* MgTiF6 (Fm-3m): PBEsol (remark: doubtful) average electron effective mass 5.79 m₀
* K2ScO6Cl (Fm-3m): r²SCAN calculated lowest direct bandgap 0.949 eV